First-principles data

| compound | space group | case | functional | remark | electron effective mass [m₀] |
|---|---|---|---|---|---|
| Y3GaN4 | C2/m | - | TASK | - | 0.35 |
| C8H7BrO2 | P-1 | at 6 GPa | r2SCAN+D3(BJ) | - | 4.00 |
| Sn5MgO6 | P4mm | +1% biaxial strain in the (001) plane | rev-vdW-DF2 | - | 0.39 |
| MoSnS4 | - | sheet, +3.2% biaxial strain in its plane | DFT-PBEsol | doubtful: the gap is so narrow that the bands may be inverted | 0.96 |
| Na3TeF | Pm-3m | +1.5% biaxial strain in the (001) plane | DFT-HSE06 | - | 0.25 |
| urea (CH4N2O) | P-421m | - | DFT (LDA) | - | 0.79 |
| Cs2Ge2Se5 | P2_1/c | - | DFT-r2SCAN | - | 0.51 |
| CdGe2Br6 | C2/m | on the lattice of PbGe2Br6 | DFT-HSE06 | - | 0.52 |
| HfLu2SrO6 | R-3 | -2% biaxial strain in the (0001) plane | DFT-r2SCAN | - | 0.46 |
| C18H12N2O2 | P-1 | - | rVV10 | - | 4.04 |
| BaSrYVO6 | I-4 | on the lattice of BaSrYTaO6 | DFT-HSE06 | doubtful: two programs disagree under PBEsol | 1.05 |
| InZnAgTe3 | Cm | - | mBJ | - | 0.14 |
| MgPb3S4 | P4/mmm | +3% biaxial strain in the (001) plane, other dimensions held | HLE16 | - | 0.28 |
| wolframite-type WMgO4 | - | +1% biaxial strain in the (001) plane, other dimensions held | DFT (LDA) | - | 2.10 |
| PdSiS | Pca21 | - | DFT-PBEsol | - | 0.19 |
| MgB4 | Pnma | +3.6% biaxial strain in the (001) plane | DFT-r2SCAN | doubtful: the gap is so narrow that the bands may be inverted | 0.45 |
| m-ZrO2 | - | +4.5% shear strain between [100] and [010] | DFT-HSE06 | - | 1.94 |
| SnGeSc4S8 | R3m | on the lattice of SnGeSc4Se8 | DFT-r2SCAN | - | 1.21 |
| monoclinic benzene (C6H6) | - | - | r2SCAN+D4 | - | 1.45 |
| Cs2CaZn2S4 | C2/m | -1% uniaxial strain along [010] | DFT-r2SCAN | - | 0.31 |
| Ga2Ba3O6 | R-3c | - | DFT-PBEsol | - | 0.43 |
| Be3Cd4S6Se | R3m | - | DFT-PBEsol | - | 0.20 |
| TaYZnSrO6 | F-43m | - | DFT-r2SCAN | doubtful: two programs disagree under PBEsol | 0.77 |
| Ti2YLiO6 | R3 | +1% uniaxial strain along [11-20], other dimensions held | DFT-PBEsol | doubtful | 2.42 |